Relaxed structures from a DFT study of RuCp2 adsorbed on hydroxylated monoclinic ZrO2(-111), with 2.3 terminal OH, 2.3 bridging OH and 2.3 H2O per nm²

They can include metastable forms and reference structures, such as a clean host or a free molecule. Learned potentials proposed many of the starting structures, and made any amorphous part.

A slab (C10H34O84RuZr36), relaxed in r2SCAN+rVV10 with the first 54 atoms held:
165
Lattice="11.9703 0 0 -4.9808 11.1149 0 0 0 32" pbc="T T F"
H 5.86 0.413 5.001
H 0.212 4.119 5
H 6.529 7.819 5
H 2.756 1.686 5.136
H 9.077 5.382 5.142
H 3.428 9.094 5.138
O 3.111 2.58 5.241
H 2.304 3.185 5.204
O -2.541 6.278 5.242
H 8.622 6.88 5.203
O 3.781 9.988 5.242
H 2.974 10.592 5.203
O 6.649 0.411 5.551
O 0.999 4.117 5.552
O 7.317 7.815 5.551
H 7.423 2.475 5.791
H 1.771 6.178 5.792
H -3.879 9.885 5.791
O 7.936 3.178 6.227
O 2.284 6.881 6.227
O -3.366 10.587 6.227
O 10.723 0.509 6.805
O 5.073 4.215 6.805
O -0.578 7.92 6.805
O 4.259 0.51 6.94
O -1.391 4.214 6.941
O 4.928 7.92 6.941
Zr 9.599 2.321 7.351
Zr 3.822 2.596 7.441
Zr 3.949 6.026 7.35
Zr -1.828 6.301 7.441
Zr -1.702 9.731 7.35
Zr 4.492 10.006 7.441
O 8.315 0.715 7.514
O 2.665 4.42 7.515
O -2.986 8.125 7.513
Zr 6.312 0.16 7.612
O 1.773 2 7.566
Zr 0.662 3.865 7.612
O 8.094 5.705 7.568
Zr 6.982 7.569 7.612
O 2.442 9.41 7.565
Zr 0.514 0.441 7.912
Zr 6.833 4.146 7.912
Zr 1.183 7.851 7.912
O 5.869 2.146 8.228
O 0.219 5.851 8.228
O 6.539 9.556 8.228
O -0.573 2.288 8.497
O 5.747 5.994 8.497
O 0.096 9.698 8.497
O 8.567 3.174 8.825
O 2.917 6.88 8.825
O -2.733 10.584 8.825
O 3.774 2.901 9.498
O -1.876 6.606 9.492
O 4.443 10.31 9.49
O 6.674 0.199 9.88
O 1.028 3.907 9.88
O 7.345 7.608 9.875
O 0.221 0.337 10.049
O 6.541 4.04 10.048
O 0.89 7.743 10.049
Zr 5.513 2.045 10.405
Zr -0.132 5.748 10.398
Zr 6.188 9.451 10.399
O -1.406 4.163 10.636
O 4.916 7.864 10.64
O 4.247 0.46 10.658
Zr -0.254 2.347 10.659
Zr 6.063 6.054 10.655
Zr 0.413 9.755 10.662
Zr 8.591 3.559 10.842
Zr 2.938 7.261 10.848
O -1.563 9.147 10.844
Zr -2.715 10.966 10.847
O 9.742 1.732 10.859
O 4.091 5.443 10.85
Zr 8.472 0.142 11.073
Zr 2.821 3.858 11.087
Zr -2.832 7.565 11.078
O 1.794 1.863 11.447
O 8.102 5.568 11.441
O 2.456 9.265 11.448
O 7.31 1.999 11.615
O 1.661 5.705 11.619
O -3.992 9.408 11.605
O 4.575 3.012 11.997
O -1.086 6.695 11.984
O 5.217 10.368 11.985
O -0.233 2.753 12.677
O 6.089 6.448 12.692
O 0.425 10.116 12.69
O 8.911 3.626 12.991
O 3.278 7.316 13.01
O -2.384 11.017 13.004
O 8.123 0.043 13.231
O 2.471 3.756 13.249
O -3.182 7.467 13.237
Zr 1.501 1.756 13.583
Zr 7.831 5.464 13.582
Zr 2.176 9.166 13.593
O 0.205 0.217 13.789
Zr 7.668 2.02 13.848
O 5.661 1.465 13.948
Zr 2.028 5.734 13.881
O 0.924 7.601 13.926
Zr -3.619 9.46 13.878
Zr 4.524 3.3 14.047
O 6.585 3.877 13.982
O 0.025 5.18 13.987
Zr -1.13 7.014 14.024
Zr 5.188 10.726 14.029
O 6.36 8.908 14.052
Zr -1.273 3.593 14.152
Zr 5.063 7.301 14.167
Zr -0.603 10.986 14.167
O 9.707 1.706 14.542
O -1.558 9.058 14.53
O 4.072 5.383 14.566
O 3.262 1.69 14.68
O -2.39 5.396 14.697
O 3.937 9.103 14.698
O 6.753 6.434 15.207
O 0.379 2.701 15.275
O 1.074 10.142 15.272
H 0.897 3.388 15.729
H 1.593 10.872 15.669
O 7.321 1.58 15.902
O -3.764 9.858 15.914
O 1.665 5.519 15.953
H 6.831 6.141 16.13
O -0.438 7.037 16.245
O 5.908 10.918 16.214
H 11.085 0.75 16.259
H 5.974 2.481 16.275
O 5.176 3.092 16.288
H 0.374 6.43 16.273
H -0.078 7.933 16.32
H 6.824 10.475 16.257
H 8.121 1.556 16.436
H 7.895 4.015 16.504
H 2.419 5.579 16.547
H -3.066 9.561 16.5
H 5.499 3.9 16.721
H 4.503 5.83 16.671
H -2.795 6.269 17.229
H 5.865 8.104 17.31
C 8.049 4.358 17.516
C 4.785 6.157 17.666
C 8.722 5.558 17.903
C 5.504 7.351 17.998
H 7.122 2.722 18.735
C 7.645 3.666 18.7
Ru 6.657 5.612 18.657
C 4.488 5.464 18.882
H 3.954 4.529 18.962
C 8.732 5.608 19.328
C 5.648 7.391 19.416
C 8.071 4.441 19.821
H -2.802 6.391 19.929
C 5.024 6.227 19.962
H 6.145 8.167 19.977
H 7.918 4.19 20.859
H 4.971 5.968 21.008

A slab (C10H34O84RuZr36), relaxed in r2SCAN+rVV10 with the first 54 atoms held:
165
Lattice="11.9703 0 0 -4.9808 11.1149 0 0 0 32" pbc="T T F"
H 5.86 0.413 5.001
H 0.212 4.119 5
H 6.529 7.819 5
H 2.756 1.686 5.136
H 9.077 5.382 5.142
H 3.428 9.094 5.138
O 3.111 2.58 5.241
H 2.304 3.185 5.204
O -2.541 6.278 5.242
H 8.622 6.88 5.203
O 3.781 9.988 5.242
H 2.974 10.592 5.203
O 6.649 0.411 5.551
O 0.999 4.117 5.552
O 7.317 7.815 5.551
H 7.423 2.475 5.791
H 1.771 6.178 5.792
H -3.879 9.885 5.791
O 7.936 3.178 6.227
O 2.284 6.881 6.227
O -3.366 10.587 6.227
O 10.723 0.509 6.805
O 5.073 4.215 6.805
O -0.578 7.92 6.805
O 4.259 0.51 6.94
O -1.391 4.214 6.941
O 4.928 7.92 6.941
Zr 9.599 2.321 7.351
Zr 3.822 2.596 7.441
Zr 3.949 6.026 7.35
Zr -1.828 6.301 7.441
Zr -1.702 9.731 7.35
Zr 4.492 10.006 7.441
O 8.315 0.715 7.514
O 2.665 4.42 7.515
O -2.986 8.125 7.513
Zr 6.312 0.16 7.612
O 1.773 2 7.566
Zr 0.662 3.865 7.612
O 8.094 5.705 7.568
Zr 6.982 7.569 7.612
O 2.442 9.41 7.565
Zr 0.514 0.441 7.912
Zr 6.833 4.146 7.912
Zr 1.183 7.851 7.912
O 5.869 2.146 8.228
O 0.219 5.851 8.228
O 6.539 9.556 8.228
O -0.573 2.288 8.497
O 5.747 5.994 8.497
O 0.096 9.698 8.497
O 8.567 3.174 8.825
O 2.917 6.88 8.825
O -2.733 10.584 8.825
O 3.773 2.9 9.493
O -1.877 6.605 9.489
O 4.443 10.31 9.499
O 6.678 0.202 9.88
O 1.025 3.903 9.875
O 7.344 7.609 9.881
O 0.221 0.335 10.048
O 6.54 4.038 10.048
O 0.89 7.746 10.049
Zr 5.518 2.043 10.399
Zr -0.132 5.746 10.399
Zr 6.182 9.454 10.404
O 4.245 0.458 10.637
O -1.404 4.159 10.641
Zr -0.257 2.348 10.655
Zr 6.064 6.05 10.662
O 4.917 7.87 10.66
Zr 0.415 9.757 10.659
O 9.74 1.738 10.85
Zr 8.588 3.556 10.848
O 4.087 5.441 10.842
Zr 2.935 7.261 10.846
Zr -2.71 10.969 10.842
O -1.56 9.142 10.859
Zr 8.471 0.153 11.087
Zr 2.818 3.859 11.079
Zr -2.828 7.552 11.073
O 1.782 1.863 11.441
O 8.106 5.56 11.448
O 2.463 9.272 11.447
O 7.311 2 11.619
O 1.658 5.702 11.605
O -3.991 9.409 11.615
O 4.564 2.99 11.985
O -1.103 6.662 11.985
O 5.245 10.423 11.997
O -0.231 2.742 12.692
O 6.074 6.409 12.69
O 0.436 10.161 12.677
O 8.928 3.61 13.011
O 3.266 7.31 13.004
O -2.391 11.035 12.991
O 8.12 0.05 13.249
O 2.467 3.761 13.238
O -3.178 7.451 13.23
Zr 1.511 1.759 13.582
Zr 7.825 5.461 13.594
Zr 2.169 9.164 13.583
O 0.874 7.626 13.788
Zr -3.634 9.429 13.847
Zr 7.678 2.029 13.881
O 6.574 3.895 13.928
Zr 2.03 5.754 13.878
O 6.329 8.874 13.945
O 0.265 0.171 13.988
O 5.675 1.474 13.986
Zr 4.519 3.308 14.025
Zr -1.133 7.02 14.029
Zr 5.193 10.708 14.047
O 0.04 5.201 14.051
Zr -1.258 3.595 14.166
Zr 5.046 7.28 14.167
Zr -0.604 11.002 14.152
O 4.091 5.351 14.531
O -1.595 9.116 14.542
O 9.722 1.677 14.566
O 3.26 1.69 14.698
O -2.384 5.397 14.698
O 3.931 9.099 14.679
O 0.433 2.731 15.209
O 6.725 6.438 15.271
O 1.048 10.109 15.275
H 7.244 7.171 15.665
H 1.565 10.796 15.729
O 1.889 6.159 15.913
O -3.983 8.976 15.899
O 7.315 1.812 15.953
H 0.497 2.411 16.124
O 5.21 3.327 16.247
O -0.412 7.213 16.214
H 6.023 2.72 16.273
H 5.569 4.222 16.325
H 0.503 6.769 16.257
H -0.215 8.16 16.257
H 6.639 9.879 16.271
O 5.843 10.491 16.288
H -3.182 8.954 16.432
H 1.586 0.319 16.48
H 8.068 1.871 16.548
H 2.583 5.853 16.499
H 11.145 0.178 16.731
H 10.156 2.117 16.666
H 2.861 2.549 17.278
H -0.445 4.374 17.345
C 1.73 0.634 17.502
C 10.434 2.428 17.668
C 2.401 1.821 17.928
C -0.814 3.615 18.021
Ru 0.328 1.861 18.66
H -4.195 10.082 18.666
C -3.669 11.025 18.662
H 9.589 0.785 18.935
C 10.128 1.718 18.872
C 2.395 1.832 19.354
C -0.677 3.632 19.44
C 1.726 0.654 19.808
C 10.661 2.464 19.965
H 2.825 2.598 19.981
H -0.18 4.398 20.015
H 1.56 0.375 20.837
H 10.601 2.191 21.007

A slab (C10H34O84RuZr36), relaxed in r2SCAN+rVV10 with the first 54 atoms held:
165
Lattice="11.9703 0 0 -4.9808 11.1149 0 0 0 32" pbc="T T F"
H 5.86 0.413 5.001
H 0.212 4.119 5
H 6.529 7.819 5
H 2.756 1.686 5.136
H 9.077 5.382 5.142
H 3.428 9.094 5.138
O 3.111 2.58 5.241
H 2.304 3.185 5.204
O -2.541 6.278 5.242
H 8.622 6.88 5.203
O 3.781 9.988 5.242
H 2.974 10.592 5.203
O 6.649 0.411 5.551
O 0.999 4.117 5.552
O 7.317 7.815 5.551
H 7.423 2.475 5.791
H 1.771 6.178 5.792
H -3.879 9.885 5.791
O 7.936 3.178 6.227
O 2.284 6.881 6.227
O -3.366 10.587 6.227
O 10.723 0.509 6.805
O 5.073 4.215 6.805
O -0.578 7.92 6.805
O 4.259 0.51 6.94
O -1.391 4.214 6.941
O 4.928 7.92 6.941
Zr 9.599 2.321 7.351
Zr 3.822 2.596 7.441
Zr 3.949 6.026 7.35
Zr -1.828 6.301 7.441
Zr -1.702 9.731 7.35
Zr 4.492 10.006 7.441
O 8.315 0.715 7.514
O 2.665 4.42 7.515
O -2.986 8.125 7.513
Zr 6.312 0.16 7.612
O 1.773 2 7.566
Zr 0.662 3.865 7.612
O 8.094 5.705 7.568
Zr 6.982 7.569 7.612
O 2.442 9.41 7.565
Zr 0.514 0.441 7.912
Zr 6.833 4.146 7.912
Zr 1.183 7.851 7.912
O 5.869 2.146 8.228
O 0.219 5.851 8.228
O 6.539 9.556 8.228
O -0.573 2.288 8.497
O 5.747 5.994 8.497
O 0.096 9.698 8.497
O 8.567 3.174 8.825
O 2.917 6.88 8.825
O -2.733 10.584 8.825
O 3.77 2.89 9.493
O -1.879 6.599 9.499
O 4.441 10.301 9.493
O 6.673 0.197 9.877
O 1.022 3.904 9.88
O 7.345 7.607 9.881
O 0.221 0.332 10.048
O 6.542 4.04 10.048
O 0.89 7.742 10.048
Zr 5.516 2.042 10.4
Zr -0.138 5.75 10.406
Zr 6.188 9.45 10.401
O 4.249 0.457 10.668
Zr -0.255 2.343 10.659
O -1.402 4.164 10.665
Zr 6.064 6.05 10.662
O 4.919 7.866 10.659
Zr 0.412 9.752 10.656
O 9.735 1.734 10.835
Zr 8.588 3.556 10.845
O 4.085 5.44 10.836
Zr 2.939 7.26 10.845
O -1.567 9.145 10.832
Zr -2.714 10.963 10.848
Zr 8.472 0.148 11.074
Zr 2.82 3.852 11.074
Zr -2.829 7.56 11.088
O 1.788 1.855 11.448
O 2.457 9.267 11.446
O 8.107 5.564 11.453
O 7.309 1.996 11.609
O 1.659 5.702 11.616
O -3.991 9.405 11.617
O 4.572 3.008 11.982
O -1.076 6.721 11.998
O 5.239 10.41 11.984
O -0.255 2.688 12.687
O 6.065 6.402 12.694
O 0.409 10.084 12.687
O 8.906 3.602 12.999
O 3.258 7.312 13.002
O -2.393 11.012 13.008
O 8.116 0.043 13.23
O 2.468 3.741 13.228
O -3.187 7.452 13.25
Zr 1.497 1.749 13.593
Zr 7.82 5.454 13.592
Zr 2.168 9.16 13.587
O 0.242 0.186 13.938
O 5.659 1.473 13.94
Zr 7.669 2.022 13.861
O 6.565 3.891 13.944
O 0.007 5.168 13.936
Zr 2.016 5.716 13.86
Zr -3.631 9.431 13.881
Zr 4.511 3.302 14.029
O 0.931 7.585 14
O 6.332 8.876 13.966
Zr 5.182 10.711 14.028
Zr -1.129 7.005 14.054
Zr -1.274 3.575 14.159
Zr 5.043 7.283 14.167
Zr -0.597 10.994 14.154
O 9.71 1.675 14.556
O 4.062 5.384 14.557
O -1.58 9.078 14.555
O 3.264 1.688 14.69
O -2.393 5.383 14.687
O 3.928 9.102 14.691
O 1.095 10.169 15.228
O 0.401 2.733 15.263
O 6.717 6.427 15.277
H 0.919 3.461 15.666
H 7.228 7.129 15.717
H 1.599 10.856 15.7
O 7.309 1.735 15.928
O 1.659 5.263 15.899
O -3.992 9.201 15.945
O 5.215 3.3 16.245
O 5.868 10.724 16.245
H 11.211 0.501 16.342
H 6.028 2.704 16.268
H 0.307 6.182 16.273
O -0.482 6.801 16.279
H 6.677 10.115 16.276
H 5.562 4.198 16.353
H 2.45 5.266 16.448
H 8.101 1.743 16.474
H 2.171 7.802 16.517
H -3.24 9.255 16.543
H -0.151 7.606 16.716
H -1.099 9.481 16.719
H 3.416 9.991 17.435
H 5.163 0.595 17.582
C 2.344 8.035 17.556
C -0.892 9.741 17.75
C 2.988 9.21 18.044
C -0.209 10.914 18.2
H 1.456 6.279 18.637
C 1.96 7.233 18.679
Ru 0.931 9.152 18.791
H -1.765 8.017 18.887
C -1.242 8.961 18.899
C 3.002 9.139 19.471
C -0.139 10.857 19.626
C 2.369 7.918 19.863
C -0.774 9.652 20.057
H 3.422 9.876 20.137
H 5.297 0.483 20.265
H 2.228 7.574 20.876
H -0.882 9.323 21.078

A slab (C10H34O84RuZr36), relaxed in r2SCAN+rVV10 with the first 54 atoms held:
165
Lattice="11.9703 0 0 -4.9808 11.1149 0 0 0 32" pbc="T T F"
H 5.86 0.413 5.001
H 0.212 4.119 5
H 6.529 7.819 5
H 2.756 1.686 5.136
H 9.077 5.382 5.142
H 3.428 9.094 5.138
O 3.111 2.58 5.241
H 2.304 3.185 5.204
O -2.541 6.278 5.242
H 8.622 6.88 5.203
O 3.781 9.988 5.242
H 2.974 10.592 5.203
O 6.649 0.411 5.551
O 0.999 4.117 5.552
O 7.317 7.815 5.551
H 7.423 2.475 5.791
H 1.771 6.178 5.792
H -3.879 9.885 5.791
O 7.936 3.178 6.227
O 2.284 6.881 6.227
O -3.366 10.587 6.227
O 10.723 0.509 6.805
O 5.073 4.215 6.805
O -0.578 7.92 6.805
O 4.259 0.51 6.94
O -1.391 4.214 6.941
O 4.928 7.92 6.941
Zr 9.599 2.321 7.351
Zr 3.822 2.596 7.441
Zr 3.949 6.026 7.35
Zr -1.828 6.301 7.441
Zr -1.702 9.731 7.35
Zr 4.492 10.006 7.441
O 8.315 0.715 7.514
O 2.665 4.42 7.515
O -2.986 8.125 7.513
Zr 6.312 0.16 7.612
O 1.773 2 7.566
Zr 0.662 3.865 7.612
O 8.094 5.705 7.568
Zr 6.982 7.569 7.612
O 2.442 9.41 7.565
Zr 0.514 0.441 7.912
Zr 6.833 4.146 7.912
Zr 1.183 7.851 7.912
O 5.869 2.146 8.228
O 0.219 5.851 8.228
O 6.539 9.556 8.228
O -0.573 2.288 8.497
O 5.747 5.994 8.497
O 0.096 9.698 8.497
O 8.567 3.174 8.825
O 2.917 6.88 8.825
O -2.733 10.584 8.825
O 3.77 2.89 9.493
O -1.879 6.599 9.499
O 4.441 10.301 9.493
O 6.673 0.197 9.877
O 1.022 3.905 9.88
O 7.345 7.608 9.881
O 0.221 0.332 10.048
O 6.542 4.041 10.048
O 0.89 7.743 10.048
Zr 5.516 2.042 10.4
Zr -0.138 5.75 10.406
Zr 6.189 9.451 10.401
O 4.249 0.457 10.667
Zr -0.255 2.343 10.659
O -1.402 4.164 10.664
Zr 6.064 6.05 10.662
O 4.919 7.867 10.659
Zr 0.413 9.752 10.656
O 9.736 1.735 10.836
Zr 8.588 3.556 10.845
O 4.085 5.44 10.837
Zr 2.94 7.26 10.845
O -1.567 9.145 10.832
Zr -2.714 10.963 10.848
Zr 8.472 0.148 11.073
Zr 2.82 3.853 11.074
Zr -2.829 7.561 11.088
O 1.788 1.856 11.448
O 2.457 9.267 11.445
O 8.108 5.564 11.453
O 7.309 1.997 11.609
O 1.659 5.703 11.616
O -3.991 9.405 11.617
O 4.571 3.008 11.982
O -1.076 6.721 11.998
O 5.239 10.41 11.984
O -0.254 2.689 12.687
O 6.066 6.403 12.694
O 0.41 10.085 12.686
O 8.907 3.603 13
O 3.258 7.312 13.002
O -2.392 11.013 13.007
O 8.117 0.044 13.23
O 2.468 3.742 13.228
O -3.187 7.452 13.25
Zr 1.497 1.75 13.592
Zr 7.821 5.455 13.592
Zr 2.168 9.16 13.586
O 0.243 0.186 13.937
O 5.66 1.474 13.941
Zr 7.669 2.022 13.861
O 6.565 3.892 13.942
O 0.008 5.169 13.938
Zr 2.017 5.717 13.861
Zr -3.63 9.432 13.881
Zr 4.511 3.303 14.029
O 0.931 7.585 13.998
O 6.333 8.877 13.967
Zr 5.183 10.712 14.028
Zr -1.129 7.006 14.054
Zr -1.273 3.576 14.159
Zr 5.044 7.284 14.167
Zr -0.597 10.995 14.154
O 9.711 1.676 14.555
O 4.063 5.384 14.556
O -1.579 9.079 14.555
O 3.264 1.688 14.69
O -2.392 5.383 14.688
O 3.928 9.103 14.691
O 1.095 10.168 15.227
O 0.401 2.733 15.263
O 6.717 6.428 15.277
H 0.919 3.461 15.667
H 7.228 7.129 15.717
H 1.599 10.852 15.703
O 7.311 1.74 15.928
O 1.66 5.269 15.9
O -3.991 9.202 15.945
O 5.216 3.303 16.244
O 5.869 10.726 16.244
H 11.211 0.503 16.341
H 6.03 2.708 16.267
H 0.309 6.188 16.275
O -0.48 6.807 16.279
H 6.678 10.117 16.276
H 5.561 4.201 16.352
H 2.451 5.271 16.449
H 8.102 1.748 16.475
H 2.173 7.806 16.521
H -3.239 9.257 16.543
H -0.149 7.614 16.712
H -1.1 9.487 16.723
H 3.422 10.002 17.418
H 5.165 0.608 17.56
C 2.348 8.048 17.558
C -0.888 9.755 17.75
C 2.995 9.226 18.035
C -0.203 10.932 18.187
H 1.462 6.302 18.654
C 1.967 7.255 18.688
Ru 0.939 9.176 18.789
H -1.756 8.041 18.906
C -1.232 8.986 18.908
C 3.013 9.166 19.461
C -0.126 10.889 19.612
C 2.38 7.95 19.865
C -0.759 9.688 20.057
H 3.435 9.909 20.12
H 5.312 0.52 20.242
H 2.242 7.614 20.881
H -0.862 9.367 21.082
